Crystal, Space group, Case, Theory, Remark, Result
RhTi2, I4/mmm, "(001) slab, 19.4-Å-thick slab", vdW-DF-C09, -, work function 3.38 eV
Ti4HfC5, C2/m, "(100) slab, 8.9-Å-thick slab", DFT-HSE06, -, theoretical band gap 0.00 eV
Co3Ru3Ta2, P4mm, "substitutional Pt impurity at the Co site (Pt_Co) (next to 4 Co, 4 Ru and 4 Ta), on 1 of 12 sublattice sites", MACE-MPA-0 (machine-learned potential), -, substitution energy -1.00 eV
Pd12W, Im-3, -, DFT-r2SCAN, -, lattice constant a 7.384 Å
La8P3NTe4, R-3m, -, DFT-PBEsol, -, density of states within about 0.4 eV of the Fermi level 0.397 states/eV per atom
Cr2Mo3N5, P-6m2, "neutral C in an interstitial position (C_i), supercell of 40 atoms", optB86b-vdW, -, density of states within about 0.4 eV of the Fermi level 0.638 states/eV per atom
Ag2CoY8, C2/m, -, DFT-PBEsol, -, volume 25.5 Å³/atom
ZnCd2MgS4, P-42m, -, DFT (LDA), doubtful: it includes the strain energy of another functional's geometry, formation energy -0.92 eV/atom
Zn3BPO7, Cm, "S substituting for O (site 1 of 9), 1 in 28", SevenNet-l3i5 (machine-learned potential), -, substitution energy 2.88 eV
Bi2Pt2HfMg, Fdd2, "neutral Pt on the Mg site (Pt_Mg), supercell size: 24 atoms, reference: pure elements", PET-OMat-S (machine-learned potential), -, formation energy 1.91 eV
SnZr3N, Cmcm, "substitutional Ti impurity at the Sn site (Ti_Sn), on 1 of 6 sublattice sites", r2SCAN+SOC, doubtful: it includes the strain energy of another functional's geometry, substitution energy 1.63 eV
GaInPd4Sr2, C2/c, -, PET-OMat-S (machine-learned potential), -, bulk modulus 48 GPa
Pt5S5Se3Te2, P3m1, "neutral Se on the Te site (Se_Te) (site 2 of 2), supercell size: 45 atoms, reference: pure elements", SCAN+rVV10, doubtful: it includes the strain energy of another functional's geometry, formation energy -0.22 eV
GaInCu2Se2Te2, C2, -, DFT-r2SCAN, -, lattice constant a 8.379 Å; lattice constant b 11.81 Å; lattice constant c 5.924 Å; β of the conventional cell 134.9 °
Sr2CaYMg8Pt4, Cm, -, DFT-HSE06, -, theoretical band gap 0.00 eV
TiIn, Pmma, "(100) surface, 9.7 Å film", DFT-r2SCAN, -, surface energy 1.17 J/m2
Hg4ZnSeTe4, P1, -, DFT-PBEsol, -, formation energy -0.19 eV/atom
Zn4Pd2Pt3, P-3m1, "(11-20) slab, 4.3-Å-thick slab", DFT-PBEsol, -, density of states within about 0.2 eV of the Fermi level 0.432 states/eV per atom
SrPdBi2O6, R3, "Lu substituting for Sr, 1 in 4", DFT-r2SCAN, -, lattice constant a 5.884 Å; lattice constant c 14.81 Å; mean distance from the doped site to its 6 nearest neighbours 2.216 Å; change in volume per atom -1.081 %
Cu3SbS4, Pmn2_1, -, DFT-HSE06, -, density of states within about 0.4 eV of the Fermi level 0.006 states/eV per atom
Mg2ScZn, P4mm, "(110) surface, 17.8 Å film", vdW-DF, -, density of states within about 0.2 eV of the Fermi level 0.745 states/eV per atom
NiTbSb2, P4/nmm, "(100) slab, 8.6-Å-thick slab", DFT-PBEsol, -, density of states within about 0.2 eV of the Fermi level 2.224 states/eV per atom; spin polarisation near the Fermi level -69.97 %; largest spin moment on one atom 5.802 μB
Fe3SrBa2O9, P-3m1, -, DFT-r2SCAN, -, volume 11.9 Å³/atom
Cu4Sc3Y, P4/mmm, -, DFT (LDA), -, density of states within about 0.4 eV of the Fermi level 0.850 states/eV per atom